Computed values

## W7Ge in No. 200, on the lattice of V7Ge
rVV10 results
average DOS within approximately ±0.2 eV of the Fermi level: 0.518 states/eV per atom

## epsilon-TaN in No. 189, -0.8% biaxial strain in the (0001) plane
HSE06 hybrid DFT results
average DOS within approximately ±0.2 eV of the Fermi level: 0.065 states/eV per atom
E_strain: 3.407 meV atom⁻¹
half-trace of the in-plane stress tensor (compression negative): -6.109 GPa

## TiCu3S4 in No. 215
optB88-vdW results
remark: doubtful: the average over energy may be far from the value at the Fermi level itself, and can even change the other way
average DOS within approximately ±0.2 eV of the Fermi level: 1.031 states/eV per atom

## WGaAl2 in I4/mmm
DFT (PBEsol) results
average DOS within approximately ±0.2 eV of the Fermi level: 0.660 states/eV per atom
⟨vF⟩: 3.741 10⁵ m/s